First-principles data

[GGA-PBEsol] IrIn₃ in P4₂/mnm, no. 136, structure optimized with r2SCAN: product ρλ of resistivity and mean free path (constant mean free path, along a) = 55.9 ×10⁻¹⁶ Ω m², product ρλ of resistivity and mean free path (constant mean free path, along c) = 41.8 ×10⁻¹⁶ Ω m², product ρλ of resistivity and mean free path (constant mean free path, from the conductivity's mean over directions) = 50.3 ×10⁻¹⁶ Ω m²
[LAK] HfNi₄P₂ in P4₂/mnm, no. 136, structure optimized with r2SCAN: product ρλ of resistivity and mean free path (constant mean free path, along a) = 12.4 ×10⁻¹⁶ Ω m², product ρλ of resistivity and mean free path (constant mean free path, along c) = 11.1 ×10⁻¹⁶ Ω m², product ρλ of resistivity and mean free path (constant mean free path, from the conductivity's mean over directions) = 11.9 ×10⁻¹⁶ Ω m²
[LAK] Li₂PdAl in F4̄3m, no. 216, structure optimized with r2SCAN: product ρλ of resistivity and mean free path (constant mean free path) = 8.20 ×10⁻¹⁶ Ω m²
[HSE] LaCoSi₃ in I4mm, no. 107, structure optimized with r2SCAN: product ρλ of resistivity and mean free path (constant mean free path, along a) = 16.4 ×10⁻¹⁶ Ω m², product ρλ of resistivity and mean free path (constant mean free path, along c) = 20.2 ×10⁻¹⁶ Ω m², product ρλ of resistivity and mean free path (constant mean free path, from the conductivity's mean over directions) = 17.5 ×10⁻¹⁶ Ω m²
[GGA-PBEsol] RhHg₂ in P4/mmm, no. 123, structure optimized with r2SCAN: product ρλ of resistivity and mean free path (constant mean free path, along a) = 14.1 ×10⁻¹⁶ Ω m², product ρλ of resistivity and mean free path (constant mean free path, along c) = 18.5 ×10⁻¹⁶ Ω m², product ρλ of resistivity and mean free path (constant mean free path, from the conductivity's mean over directions) = 15.3 ×10⁻¹⁶ Ω m²
[r2SCAN+SOC] OsAl in Pm-3m, r2SCAN structure: product ρλ of resistivity and mean free path (constant mean free path) = 6.09 ×10⁻¹⁶ Ω m²
[HSE] Y₃WB₇ in Cmcm, no. 63, r2SCAN-relaxed structure, a < c < b: product ρλ of resistivity and mean free path (constant mean free path, along a) = 58.4 ×10⁻¹⁶ Ω m², product ρλ of resistivity and mean free path (constant mean free path, along b) = 96.2 ×10⁻¹⁶ Ω m², product ρλ of resistivity and mean free path (constant mean free path, along c) = 90.9 ×10⁻¹⁶ Ω m², product ρλ of resistivity and mean free path (constant mean free path, from the conductivity's mean over directions) = 77.9 ×10⁻¹⁶ Ω m²
[TASK] ScNi2Ga in Fm-3m (remark: not checked against measurements): product ρλ of resistivity and mean free path (constant mean free path) = 8.73 ×10⁻¹⁶ Ω m²
[r²SCAN] L10 NiZn, structure optimized with r2SCAN: product ρλ of resistivity and mean free path (constant mean free path, along a) = 13.6 ×10⁻¹⁶ Ω m², product ρλ of resistivity and mean free path (constant mean free path, along c) = 6.29 ×10⁻¹⁶ Ω m², product ρλ of resistivity and mean free path (constant mean free path, from the conductivity's mean over directions) = 9.81 ×10⁻¹⁶ Ω m²
[HSE] rutile tantalum(IV) oxide, structure optimized with r2SCAN (remark: the lattice has imaginary phonons at 295 K in one or more functionals): product ρλ of resistivity and mean free path (constant mean free path, along a) = 30.3 ×10⁻¹⁶ Ω m², product ρλ of resistivity and mean free path (constant mean free path, along c) = 6.75 ×10⁻¹⁶ Ω m², product ρλ of resistivity and mean free path (constant mean free path, from the conductivity's mean over directions) = 14.0 ×10⁻¹⁶ Ω m²
[LAK] 1T-TiSe2 in P-3m1, r2SCAN structure (remark: without dispersion, so weakly bound layers or chains may lie too far apart; it has a gap, or nearly one, in some functional, so may be no metal; the lattice has imaginary phonons at 295 K in one or more functionals): product ρλ of resistivity and mean free path (constant mean free path, along a) = 98.0 ×10⁻¹⁶ Ω m², product ρλ of resistivity and mean free path (constant mean free path, along c) = 638 ×10⁻¹⁶ Ω m², product ρλ of resistivity and mean free path (constant mean free path, from the conductivity's mean over directions) = 137 ×10⁻¹⁶ Ω m²
[GGA-PBEsol] rubidium hexabromoantimonate(IV) in Fm3̄m, no. 225, structure optimized with r2SCAN (remark: without dispersion, so weakly bound layers or chains may lie too far apart): product ρλ of resistivity and mean free path (constant mean free path) = 65.2 ×10⁻¹⁶ Ω m²